Simulation summary

PBEsol ΔSCF on r2SCAN+rVV10 geometries run on bare (0001)-oriented cobalt surface, surface Co atom (bonded to 9 Co, and to Cl and Zr of the adsorbate; 0.1 Å above the adsorbate-free surface's top heavy atom; one of 2 alike) beside intact adsorbed ZrCl4, θ = 1.19 nm⁻² (remark: its lab check passed, but had no case like this; about the mean of a spin-split line) finished: Co 2p3/2 BE shift from the substrate signal = -0.17 eV